Computed values

We ran DFT (LDA) on neutral B_i in Ba7Bi3O2 [#139] (24-atom cell, from the pure elements) (remark: doubtful: it includes the strain energy of another functional's geometry) and found that its formation energy is 1.70 eV.
We ran DFT (r2SCAN) on neutral Li_i in Ga2AlB5N8 [#6] (32-atom cell, from the pure elements) and found that its formation energy is 3.22 eV.
We ran DFT (r2SCAN) on neutral V_O (site 1 of 2) in MgZnO2 [#26] (32-atom cell, from the pure elements) and found that its formation energy is 5.23 eV.
When neutral Li_i in MgZn7O8 [#5] (32-atom cell, from the pure elements) is calculated with DFT (r2SCAN), the formation energy is -0.19 eV.
We ran PBEsol+D3(BJ) on a neutral O vacancy in KGeO6I [P312] (27-atom cell, from the pure elements) (remark: doubtful: it includes the strain energy of another functional's geometry) and found that its formation energy is 1.70 eV.
We ran DFT-PBEsol on neutral Ni_Cu (site 3 of 3) in Pt2NiCu5 [#55] (32-atom cell, from the pure elements) and found that its formation energy is 0.19 eV.
We ran r2SCAN+SOC on neutral V_Sb (site 2 of 2) in Sc4AsSb2Bi [#10] (32-atom cell, from the pure elements) (remark: doubtful: it includes the strain energy of another functional's geometry) and found that its formation energy is 3.20 eV.
When neutral Y_Ba (site 1 of 2) in Ba3YSb2O9 [#164] (30-atom cell, from the pure elements) is calculated with DFT (r2SCAN) (remark: doubtful: the cell's symmetry or starting geometry may have kept it from a lower structure), the formation energy is 2.14 eV.
We ran DFT (LDA) on a neutral Ni-on-Si antisite in orthorhombic TiNiSi [Pnma] (24-atom cell, from the pure elements) (remark: doubtful: it includes the strain energy of another functional's geometry) and found that its formation energy is 2.38 eV.
We ran DFT (LDA) on neutral V_Mg in MgRuSi4 [#69] (24-atom cell, from the pure elements) (remark: doubtful: it includes the strain energy of another functional's geometry) and found that its formation energy is 1.42 eV.
We ran hybrid DFT (HSE06) on neutral Ga_Hf (site 2 of 2) in Hf4GaAsN2 [#187] (32-atom cell, from the pure elements) (remark: doubtful: it includes the strain energy of another functional's geometry) and found that its formation energy is 3.33 eV.
When a neutral Nb-on-Ba antisite in Ba2LaNbO6 [R-3] (30-atom cell, from the pure elements) is calculated with DFT (r2SCAN), the formation energy is 4.62 eV.
When a neutral Au-on-Cu antisite in Pd2Au3Cu [C2/m] (36-atom cell, from the pure elements) is calculated with DFT (r2SCAN), the formation energy is 0.22 eV.
We ran r2SCAN+D3(BJ) on neutral Hg_Te (site 5 of 5) in Cd4HgTe5 [#8] (30-atom cell, from the pure elements) and found that its formation energy is 2.55 eV.
When neutral K_i in cubic barium disilicide (24-atom cell, Si-rich) is calculated with DFT (LDA) (remark: doubtful: it includes the strain energy of another functional's geometry), the formation energy is 3.54 eV.
When a neutral Al vacancy (next to 4 P) in GaAl5P3Sb3 [Pmm2] (24-atom cell, from the pure elements) is calculated with DFT (LDA) (remark: doubtful: it includes the strain energy of another functional's geometry), the formation energy is 4.49 eV.
When neutral H_i in SnGe13 [#160] (42-atom cell, Sn-rich) is calculated with OFR2 (remark: doubtful: it includes the strain energy of another functional's geometry), the formation energy is 1.51 eV.
We ran BEEF-vdW on neutral Hg_Mg in MgHg2STe2 [#8] (36-atom cell, from the pure elements) (remark: doubtful: it includes the strain energy of another functional's geometry) and found that its formation energy is 2.12 eV.
We ran DFT (r2SCAN) on neutral B_i in UFe2B6 [#71] (27-atom cell, from the pure elements) (remark: doubtful: it includes the strain energy of another functional's geometry) and found that its formation energy is 3.15 eV.
When neutral C_Sn in zinc-blende tin carbide [#216] (32-atom cell, C-rich) is calculated with PET-OMat-S (machine-learned potential), the formation energy is 5.08 eV.
We ran BLYP on neutral Cu_i in Sr2MgS3 [#164] (24-atom cell, from the pure elements) (remark: doubtful: it includes the strain energy of another functional's geometry) and found that its formation energy is 3.19 eV.
When neutral B_i in W3MoRu12 [#25] (32-atom cell, from the pure elements) is calculated with PET-OMAD-S (machine-learned potential), the formation energy is 0.20 eV.
We ran DFT-PBEsol on neutral Mg_i in MgGeNb2O8 [#8] (36-atom cell, from the pure elements) (remark: doubtful: the cell isn't fully relaxed) and found that its formation energy is -0.20 eV.
We ran optB86b-vdW on a neutral Zr-on-Nb antisite in Zr3NbC2N2 [R-3m] (32-atom cell, from the pure elements) (remark: doubtful: it includes the strain energy of another functional's geometry) and found that its formation energy is -0.58 eV.